an As dangling bond (backed by one As, one Ga and one In) near the interface of Al2O3 on As-terminated In0.5Ga0.5As(001), 1.3 Å into the In0.5Ga0.5As from interface 1, the upper As-terminated (001) face of In0.5Ga0.5As against Al2O3, total charge 0, reaction: As• + H2O → As-OH + H / RPBE (remark: one path at one site in one model; the released atom ends up bonded, not free; an end point may not be fully relaxed; more than one step, with one saddle converged; not checked against measurements) / E$_{TS}$ − E$_{FS}$ 0.21 eV